| Crystal | Case | Method | Remark | Electron kinetic energy at the ionisation cross-section peak (E_peak) [eV] |
|---|---|---|---|---|
| gaseous Si(OMe)3(OAc) | name: (acetato)trimethoxysilane | binary-encounter-Bethe (BEB) theory on G0W0 levels//ωB97X-D3(BJ) | not checked against measurements | 84 |
| gaseous SbCl2(NEt2) | name: dichloro(diethylamido)antimony | binary-encounter-Bethe (BEB) theory on Hartree-Fock orbitals with an ωB97M-V threshold | not checked against measurements | 72 |
| gaseous SbCl2Br | name: bromodichloroantimony | binary-encounter-Bethe (BEB) theory on G0W0 levels//ωB97X-D3(BJ) | not checked against measurements | 62 |
| gaseous MgClBr | name: bromochloromagnesium | binary-encounter-Bethe (BEB) theory on G0W0 levels//ωB97X-D3(BJ) | not checked against measurements | 60 |